CoPS (Pmn2$_1$), (110)-oriented surface, 13.3-Å-thick slab | SCAN+rVV10 (remark: doubtful: it includes the strain energy of another functional's geometry) | surface energy: 1.32 J/m²
Ti$_3$Nb$_2$Ru$_5$ (P4/mmm), (101)-oriented surface, 6.0-Å-thick slab | r²SCAN+SOC (remark: doubtful: it includes the strain energy of another functional's geometry) | surface energy: 2.92 J/m²
TaCrAlC (P63mc), (10-10) surface, 5.1 Å film | r²SCAN+SOC (remark: doubtful: the reference from which the result counts may be unsound) | surface energy: 2.33 J/m²
Ti$_3$Mo$_2$ (R$\bar{3}$m), (0001)-oriented surface, 13.7-Å-thick slab | EAM (force field) | surface energy: 1.80 J/m²
ZrTaO$_4$ (P2$_1$/c), (001)-oriented surface, 10.5-Å-thick slab | DFT (r2SCAN) | surface energy: 1.18 J/m²
Y3Ag2In (P4/mmm), (101) surface, 6.8 Å film | PET-OMAD-S (machine-learned potential) | surface energy: 1.17 J/m²
TaMoNiAl (F$\bar{4}$3m), (110)-oriented surface, 10.8-Å-thick slab | DFT (PBEsol) | surface energy: 2.33 J/m²
CaIrO$_3$ (R$\bar{3}$), (0001)-oriented surface, 4.8-Å-thick slab | hybrid DFT (HSE06) (remark: doubtful: it includes the strain energy of another functional's geometry) | surface energy: 0.80 J/m²
CoPtCu$_2$ (I4/mmm), (100)-oriented surface, 7.3-Å-thick slab | AM05 (remark: doubtful: it includes the strain energy of another functional's geometry) | surface energy: 2.34 J/m²
CaAg$_2$In (Fm$\bar{3}$m), (110)-oriented surface, 4.9-Å-thick slab | r²SCAN+D3(BJ)-ATM | surface energy: 0.81 J/m²
ScHfIr2 (P4/mmm), (110) surface, 11.0 Å film | TM (remark: doubtful: it includes the strain energy of another functional's geometry) | surface energy: 2.26 J/m²
ScZr$_5$Rh$_6$ (Cmmm), (010)-oriented surface, 13.8-Å-thick slab | DFT (PBEsol) | surface energy: 1.63 J/m²
Mg$_5$Au$_6$Ga (Immm), (001)-oriented surface, 20.8-Å-thick slab | MACE-MPA-0 (machine-learned potential) | surface energy: 0.74 J/m²
GaAl$_2$C (P6$_3$/mmc), (10$\bar{1}$0)-oriented surface, 5.3-Å-thick slab | MACE-MPA-0 (machine-learned potential) | surface energy: 1.01 J/m²
Sc$_4$HfAl$_2$ (R$\bar{3}$m), (10$\bar{1}$1)-oriented surface, 12.3-Å-thick slab | hybrid DFT (HSE06) (remark: doubtful: it includes the strain energy of another functional's geometry) | surface energy: 1.46 J/m²
ScNi$_2$Zn (P4/mmm), (110)-oriented surface, 6.6-Å-thick slab | DFT (r2SCAN) | surface energy: 1.37 J/m²
V$_3$SiC (Cmcm), (110)-oriented surface, 5.8-Å-thick slab | hybrid DFT (HSE06) (remark: doubtful: it includes the strain energy of another functional's geometry) | surface energy: 3.08 J/m²
Pd$_3$CuIn$_2$ (P4/mmm), (101)-oriented surface, 9.2-Å-thick slab | r²SCAN+SOC | surface energy: 1.43 J/m²
Sc$_3$AgIn$_2$ (P4/mmm), (110)-oriented surface, 9.5-Å-thick slab | HISS (remark: doubtful: it includes the strain energy of another functional's geometry) | surface energy: 1.15 J/m²
HfPt$_7$ (I4/mmm), (100)-oriented surface, 3.9-Å-thick slab | hybrid DFT (HSE06) (remark: doubtful: it includes the strain energy of another functional's geometry) | surface energy: 2.19 J/m²
CaCu4P2 (P42/mnm), (001) surface, 7.5 Å film | BLYP (remark: doubtful: it includes the strain energy of another functional's geometry) | surface energy: 0.81 J/m²
Au$_3$Ag$_2$In$_4$ (P3m1), (11$\bar{2}$0)-oriented surface, 6.7-Å-thick slab | DFT (r2SCAN) | surface energy: 0.73 J/m²
LiTl$_2$GaF$_6$ (P$\bar{3}$m1), (11$\bar{2}$0)-oriented surface, 8.8-Å-thick slab | DFT (PBEsol) | surface energy: 0.09 J/m²
Sr$_2$PdAg (P4/mmm), (110)-oriented surface, 5.3-Å-thick slab | PET-OMAD-S (machine-learned potential) | surface energy: 0.44 J/m²
Zr6Zn5In (Immm), (001) surface, 13.1 Å film | DFT (r2SCAN) | surface energy: 1.77 J/m²
Pt$_7$Cu$_4$ (P$\bar{1}$), (010)-oriented surface, 13.8-Å-thick slab | vdW-DF-cx (remark: doubtful: it includes the strain energy of another functional's geometry) | surface energy: 2.50 J/m²
ordered Ti$_2$CGe$_{0.5}$Sn$_{0.5}$ (P$\bar{6}$m2), (11$\bar{2}$0)-oriented surface, 7.8-Å-thick slab | PET-OMat-S (machine-learned potential) | surface energy: 2.03 J/m²
wurtzite-stannite Ag$_2$ZnSiS$_4$, (010)-oriented surface, 13.8-Å-thick slab | r²SCAN+SOC (remark: doubtful: it includes the strain energy of another functional's geometry) | surface energy: 0.26 J/m²
AuCu$_2$Zn (I4/mmm), (100)-oriented surface, 3.8-Å-thick slab | rMS-RPBEl (remark: doubtful: it includes the strain energy of another functional's geometry) | surface energy: 1.28 J/m²
AgCu$_2$Sn$_4$ (R$\bar{3}$m), (10$\bar{1}$1)-oriented surface, 7.4-Å-thick slab | SOGGA (remark: doubtful: it includes the strain energy of another functional's geometry) | surface energy: 0.74 J/m²
RuB (P$\bar{6}$m2), (11$\bar{2}$0)-oriented surface, 7.1-Å-thick slab | DFT (r2SCAN) | surface energy: 3.14 J/m²
Sc2TaNbGe2 (P-4m2), (001) surface, 14.7 Å film | HSEsol (remark: doubtful: it includes the strain energy of another functional's geometry) | surface energy: 1.18 J/m²